acetic acid adsorbed on Si(100)-(2×1), with one NH2 and one H on each dimer, and every NH2 on the same side of the row, coverage 0.85 per nm², intact
functional: r2SCAN+rVV10
remark: at best metastable, as a reacted form is lower in r2SCAN+rVV10
deformation energy of the surface: 0.08 eV
deformation energy of the adsorbate: 0.09 eV
interaction energy of the deformed adsorbate and surface: -0.92 eV
nonlocal dispersion term of the adsorption energy: -0.18 eV

Si(OEt)4 adsorbed on hydroxylated monoclinic HfO2(-111), with 2.3 terminal OH and 2.3 bridging OH per nm², coverage 0.76 per nm², intact
functional: r2SCAN+rVV10
deformation energy of the surface: 1.96 eV
deformation energy of the adsorbate: 4.31 eV
interaction energy of the deformed adsorbate and surface: -8.90 eV
nonlocal dispersion term of the adsorption energy: -0.98 eV